First-principles data

* cubic Y₂O₃, Y-site Bi, charge -1, spin 1/2, on the Y site with 6 O at a mean 2.28 Å, about C3 symmetry, nucleus: Y with 6 O at 2.24 to 2.34 Å, 3.74 Å from the atom with the most spin, mean of 3 alike: r²SCAN on HSE06 geometries (remark: this charge is never the stable one; the isotropic part lacks core polarization) ⁸⁹Y isotropic hyperfine coupling constant 0.71 MHz, A_dip(⁸⁹Y) (A∥ = A_iso + 2A_dip) -0.67 MHz